Computed values

Crystal; Space group; Case; Theory; Remark; Result
Hf₂Nb₂C₃; No. 12; (311̄)-oriented surface; RPBE; on (31−1), next to Hf and Nb; "barrier to splitting adsorbed CO in RPBE 0.56 eV; transition-state energy for splitting CO in RPBE -1.285 eV"
CaLaMnFeO₆; No. 7; -; r2SCAN+U; -; bulk modulus 186 GPa
Hf₃Pd₄As₄; No. 6; -; r2SCAN meta-GGA; -; formation energy -0.8 eV/atom
L21 Ni₂NbGa; -; (111)-oriented surface, spin-paired calculation; r2SCAN meta-GGA; -; work function 4.8 eV
MgHf₃N; No. 63; beryllium at an interstitial site; r2SCAN meta-GGA; -; "binding energy of one added Be atom -1.55 eV; volume that one added Be atom takes up 11.4 Å³; change of the cell's net moment with one Be atom added 0.00 μB"
LaNiIn₄; No. 63; (112)-oriented surface; RPBE; -; adsorption energy of N by RPBE -0.38 eV
AgHC₂O₂; No. 14; -; r2SCAN+rVV10; -; "density 4.31 g/cm³; energy above competing phases 246 meV/atom; cohesive energy 4.98 eV/atom"
ordered HgTe₀.₈S₀.₂; No. 44; (150)-oriented surface; r2SCAN+rVV10; -; surface energy 0.3 J/m2
hexagonal Nb₅Si₃; -; nitrogen at an interstitial site; r2SCAN meta-GGA; -; "binding energy of one added N atom 3.88 eV; volume that one added N atom takes up -0.8 Å³; change of the cell's net moment with one N atom added 0.00 μB"
Ba₃V₂S₈; No. 166; (0001)-oriented surface; r2SCAN+rVV10; -; surface energy 0.4 J/m2
Sc₃AlO₆; No. 148; -; r2SCANh; -; formation energy -3.8 eV/atom
spinel Y₂ZnS₄; -; (100)-oriented surface; r2SCAN meta-GGA; -; surface energy 0.6 J/m2
orthorhombic Bi₂SiO₅; No. 36; -; r2SCAN+D4; -; formation energy -2.0 eV/atom
Fe₁₅GaGe₄; No. 123; -; r2SCAN meta-GGA; -; "shear modulus 72 GPa; Young's modulus 188 GPa"
Mn₂Ti₃O₈; No. 12; (100)-oriented surface; HSE06, as a correction to r2SCAN+U+rVV10; about 1.2 eV more on a face of like energy; "ionisation energy by HSE06 5.53 eV; electron affinity by HSE06 at the most stable face 2.46 eV"
La₅Ge₃N; No. 140; (101)-oriented surface; r2SCAN+rVV10; perhaps lowered by a distortion; surface energy 1.1 J/m2
ZrIrIn; P-62m; -; r2SCAN+rVV10; -; bulk modulus 166 GPa
PdZrF₆; No. 225; -; HSE06 hybrid DFT; the magnetic order is undecided; magnetic moment 0.0 μB/atom
Nb₆AlSb; No. 200; -; r2SCAN meta-GGA; -; "density 8.16 g/cm³; energy above competing phases 27 meV/atom; cohesive energy 5.86 eV/atom; states at Fermi level 1.12 per eV per atom"
BaIr; R-3m; -; r2SCAN+rVV10; -; magnetic moment 0.4 μB/atom
AgCdF₆; No. 2; -; HSE06 hybrid DFT; -; calculated band gap 1.9 eV
NiZnGa; No. 139; -; r2SCAN+rVV10; -; magnetic moment 0.0 μB/atom
Li₂MgGe; No. 216; (110)-oriented surface; r2SCAN+rVV10; -; ionization potential 3.8 eV
Hf₅Ir₃; No. 178; -; r2SCAN meta-GGA; -; "density 16.08 g/cm³; energy above competing phases 4 meV/atom; cohesive energy 7.52 eV/atom; states at Fermi level 0.80 per eV per atom"